Calculations on Al on Hf's site next to Ta on Hf's site in HfO2 [Pca21] with HSE06 (remark: some electrons of Al_Hf–Ta_Hf(-5) may be the host's own; Al_Hf–Ta_Hf(-5) may not be converged; some electrons of Ta_Hf(-4) may be the host's own) yield an association energy (($\mathrm{Al_{Hf}}$–$\mathrm{Ta_{Hf}}$)′′′′′ from $\mathrm{Al_{Hf}}$′ + $\mathrm{Ta_{Hf}}$′′′′, energy released on pairing) of -0.28 eV.